First-principles data

atomic F on the Rh(110) surface, 1.6 F atoms/nm², most stable site by rev-vdW-DF2 -> largest displacement of a host atom 0.06 Å, strain energy of the host lattice 0.04 eV
GaEt3 adsorbed on bare GaAs(110), undissociated, 0.74 molecules/nm² by r2SCAN+rVV10 (remark: at best metastable, as a reacted form is lower in r2SCAN+rVV10) -> deformation energy of the surface 0.24 eV, deformation energy of the adsorbate 0.56 eV, interaction energy of the deformed adsorbate and surface -2.09 eV, nonlocal dispersion term of the adsorption energy -0.55 eV
zinc-blende CdTe (space group F-43m), C on Cd's site by r2SCAN+rVV10 with HSE06 band edges (remark: spin-orbit coupling matters here, and is left out; a charge may not be stable) -> transition level above valence band (+2/+1) 0.24 eV, transition level below conduction band (+2/+1) 1.34 eV
elementary step CH$_{3}$CH$_{2}$OH* → CH$_{2}$CH$_{2}$OH* + H* on CH$_{2}$CHCH$_{2}$-covered Ir(111) with 2.9 preadsorbed CH$_{2}$CHCH$_{2}$ per nm², slab area 1.03 × 10⁻¹⁴ cm² per cell by harmonic transition-state theory on rev-vdW-DF2 (remark: this method missed its lab check on clean surfaces' barriers; any barrier to entering the layer is left out) -> log10 of the reaction probability per collision from the gas (300 °C, if the layer doesn't block it) -6.6
WSi$_{2}$ (space group No. 139), substitutional niobium impurity at the silicon site, chemical potentials bounded by the elemental phases or spontaneous vacancy formation, competing compounds not considered by r²SCAN (remark: not checked against measurements; may not be converged with the cell's size) -> solution energy (W-rich, Nb from bulk Nb) 2.28 eV, solution energy (Si-rich, Nb from bulk Nb) 2.75 eV
amorphous In-Ga oxide (In:Ga = 1:2), O atom (bonded to 2 In and 2 Ga at 1.96 to 2.42 Å), defect-free, quenched sample 8 by LAK on r2SCAN geometries (remark: such values missed their lab check; a learned potential made the glass) -> quadrupole coupling C_Q of ¹⁷O 2.81 MHz
the transition state in the aqueous cleavage of the Si-O bond of Si(CH2Cl)(CH3)2-OSiH3 (a cluster model of a silylated oxide or low-k film) by water (helped by H3PO4), 3 further explicit waters, etchant at 1 mol/L, direct path with no adduct; at this point: Si-O forms, Si-O breaks and 4 H transfers by ωB97M-V/SMD//B3LYP-D4 -> Si-O Wiberg bond order (bond to the leaving group) 0.11, intrinsic atomic orbital charge on the central Si 1.53 e, intrinsic atomic orbital charge on the leaving O -0.90 e, Si-O Wiberg bond order (forming bond) 0.53
Bi$_{3}$SbTe$_{6}$ (space group No. 166), interstitial ruthenium atom, ordered alloy by DD-RSH-CAM (remark: a lower state may be missing; spin-orbit coupling matters here, and is left out; less sure for a partly filled d or f shell; a charge may not be stable; this method missed its lab check) -> transition level above valence band (+2/0) 0.27 eV, transition level below conduction band (+2/0) 0.30 eV
clean bixbyite In$_{2}$O$_{3}$(111) surface, C atom (bonded to 3 F and C; one of 2 alike) of intact adsorbed hexafluoroacetylacetone (enol), surface coverage 0.56 nm⁻² by HSE06 ΔSCF on r2SCAN+rVV10 geometries (remark: not checked against measurements) -> core-level C 1s binding-energy shift (relative to C bonded to 3 F and C in gaseous Hhfac, a mean over 2 such atoms) -2.00 eV
O vacancy near the interface of SiO$_{2}$ on Si$_{0.5}$Ge$_{0.5}$(001) strained to Si, 5.7 Å into the amorphous SiO2 from interface 1, total charge +1, reaction: Si-H-Si → Si-Si + H on a nearby anion by HSE (remark: one path at one site in one model; the products have a lower arrangement; not checked against measurements) -> reverse barrier 1.52 eV, reaction energy (final less initial state) 0.94 eV
substrate-free HfO$_{2}$ film 6 cation layers thick, cut parallel to the (101) plane of the tetragonal P42/nmc crystal, indexed on a 3.6 × 3.6 × 5.2 Å cell, with 2 H2O taken up on each face, doped with 1 Si for Hf per 45 Å² cell, dopants in the second cation layer at the face with the lower vacuum level before doping by one-shot HSE06 on r2SCAN+rVV10 orbitals and geometries (remark: not checked against measurements) -> solution energy (taking up α-cristobalite and giving off monoclinic HfO2) 0.596 eV per Si
β-Si3N4(0001) with 6.0 NH2 and 6.0 NH per nm², N atom (in C7H13N2Zr; bonded to 2 C and Zr; accepting an H bond from N) of the adsorbed product of the step N-Zr(C5H5)(NMe2)2* + NH3 → N-Zr(C5H5)(NH2)(NMe2)* + HNMe2 (earlier: ZrCp(NMe2)3 binds at N-H and loses NMe2 as HNMe2), coverage 0.67 per nm² by r2SCAN ΔSCF on r2SCAN+rVV10 geometries (remark: not checked against measurements; the product may have lower forms) -> core-level N 1s binding-energy shift (relative to N bonded to 2 C and Zr in gaseous ZrCp(NMe2)3, a mean over 3 such atoms) -1.03 eV, initial-state part of the N 1s shift (relative to N bonded to 2 C and Zr in gaseous ZrCp(NMe2)3, a mean over 3 such atoms) -0.29 eV, final-state (screening) part of the N 1s shift (relative to N bonded to 2 C and Zr in gaseous ZrCp(NMe2)3, a mean over 3 such atoms) -0.74 eV
In segregant at the coincidence interface between Mo(110) and β-Si$_{3}$N$_{4}$(0001), optimal segregation site, A = 1.05 nm² per solute, coincidence lattice of 15:2 surface meshes, azimuthal rotation 19.5°, Si$_{3}$N$_{4}$ strained by 3.6% and 1.5% by r²SCAN (remark: an idealized interface, with no sites tried inside the Si3N4) -> shortest In-Mo distance from the solute 2.73 Å, shortest In-N distance from the solute 2.84 Å, shortest In-Si distance from the solute 3.15 Å, Bader charge of the In solute 0.18 e, Hirshfeld magnetic moment of the In solute 0.00 μB, Voronoi volume of the In solute 18.5 Å³
hydroxylated (0001) surface of hexagonal La$_{2}$O$_{3}$ with 10.0 OH groups per nm², Xe atom (no bond to the surface) of reacted XeF2 (split into Xe (with no bond to the surface) and 2 × F (on La)), surface coverage 0.83 nm⁻² by HSE06 ΔSCF on r2SCAN+rVV10 geometries (remark: not checked against measurements; one of several forms of this termination; the surface is metastable, as it has a lower form; other products may be lower; a little less sure, as it converged slowly) -> core-level Xe 3d5/2 binding-energy shift (relative to Xe bonded to 2 F in gaseous XeF2) -5.19 eV
Mo(CH$_{3}$O)Cl$_{3}$ + CH$_{3}$OH → Mo(CH$_{3}$O)$_{2}$Cl$_{2}$ + HCl (gas-phase protonolysis) by ωB97X-D3(BJ) -> reaction entropy at 298 K and 1 bar -22.5 J/(mol K), zero-point contribution to the reaction enthalpy -9.8 kJ/mol
the reaction H2* + F* → HF* + H* on Ru(0001) precovered with 11.8 F per nm², 1.02 nm² cell by optB88-vdW//rev-vdW-DF2 (remark: the same calculation in rev-vdW-DF2 missed its lab check on clean surfaces' barriers; it binds differently on the clean surface) -> energy of the transition state less that on the clean surface, both relative to the gas 1.63 eV
isolated Ni adatom on the bare MgO(100) surface by GGA-PBEsol (remark: the same calculation in r2SCAN+rVV10 missed its lab check on metal adatoms) -> adsorption energy from the free atom (negative if bound) -2.093 eV
the aqueous cleavage of the Si-N bond of SiF3-N(SiH3)2 (a cluster model of silicon nitride) by F⁻, 4 further explicit waters, etchant at 1 mol/L, associative path by r2SCAN-D4/SMD//B3LYP-D4 (remark: this method missed its lab check) -> Gibbs energy of the fourth transition state relative to the separated reactants (Si-N breaks, 25 °C) -38.0 kJ/mol, Gibbs energy of the product complex relative to the separated reactants (25 °C) -63.8 kJ/mol
otherwise bare GaN(10$\bar{1}$0), reaction H* + H* → H2(g) (recombinative desorption) at two bonded surface atoms (Sc-H and N-H), slab model with a 1.32 nm² lateral cell by transition-state theory on rev-vdW-DF2//r2SCAN+rVV10 (remark: r2SCAN+rVV10 missed its lab check on barriers) -> log10 of the rate constant of crossing the barrier in s⁻¹ (700 °C) 9.2, log10 of the rate constant of crossing the barrier in s⁻¹ (900 °C) 9.8, log10 of the rate constant of crossing the barrier in s⁻¹ (1100 °C) 10.3
rock-salt CaO with 1 Mg for Ca in 16 formula units, stress-free, space group Im-3m, pseudocubic axes a ≤ b ≤ c by GGA-PBEsol (remark: not checked against measurements) -> lattice constant a 4.736 Å, lattice constant b 4.736 Å, lattice constant c 4.736 Å, volume per formula unit 26.55 Å³
elementary step MoO$_{2}$I$_{2}$* → MoOI$_{2}$* + O* on CO-covered Mo(110) with 10.7 preadsorbed CO per nm², slab area 1.12 × 10⁻¹⁴ cm² per cell by r2SCAN+rVV10//rev-vdW-DF2 (remark: the same calculation in rev-vdW-DF2 missed its lab check on clean surfaces' barriers; the layer rearranges into a higher form than its reference, and a lower one may exist; the saddle has no imaginary mode on a rigid slab) -> activation barrier from the adsorbed reactant 0.76 eV
Al2SbAs (space group P-4m2), interstitial Ti, an ordered alloy by DD-RSH-CAM -> distance from the Ti atom to its nearest neighbour, Al (charge +2) 2.78 Å, distance from the Ti atom to its nearest neighbour, Al (charge +1) 2.74 Å
a-In–Ga–Zn–O with cation ratio In:Ga:Zn = 1:1:2, 12 O atoms (those within 4 Å of the defect) at an O vacancy (charge +2; the missing O was bonded to 1 Ga and 3 Zn; nearest metals Zn at 2.1 Å, Zn at 2.3 Å, Ga at 2.9 Å, Zn at 2.9 Å and Zn at 3.4 Å) by r²SCAN (remark: not checked against measurements; a learned potential made the glass; without the cell's charged background, about 0.2 eV higher per unit of positive charge) -> mean initial-state O 1s binding-energy shift (relative to the same atoms without the defect) 0.09 eV
Si(111)–SiO$_{2}$ interface, Si atom (bonded to 4 O at 1.59 to 1.65 Å; 4.0 Å from the defect's centre; 2.2 Å into the amorphous SiO2 from the interface) at an O dangling bond (backed by one Si) (charge +1; 4.2 Å into the amorphous SiO2 from the interface) in a stack by HSE (remark: one small model of the interface; atoms move off their sites; the defect has rebonded away from its first site) -> intrinsic-atomic-orbital (IAO) charge of Si (ground state) 1.84 e